Calculated properties

Ta3VO10 in Pm, at 20 GPa
functional: optB88-vdW+U
theoretical min. direct gap: 2.283 eV

Ga₆AsN₅ in P31m, ε_biax = +1.6% in the (0001) plane, all other strains zero
functional: HSE06@PBE
theoretical min. direct gap: 1.602 eV

K₄ZnP₂ in R3̄m, at the lattice parameters of K₄CdP₂
functional: HSEsol
theoretical min. direct gap: 1.531 eV

LuTlAsCl, sheet
functional: r2SCAN+D4
theoretical min. direct gap: 2.830 eV